First-principles data

Compound & Case & Functional & Remark & Segregation energy at the most stable site, relative to a substitutional site in bulk NiSi2 (negative = favorable segregation) [eV] \\
\hline
Si substituting for Ni at the Σ5 (310)[001] symmetric tilt grain boundary in fluorite NiSi2 & one antisite atom per 0.92 nm² & RPBE & not checked against measurements & -1.32 \\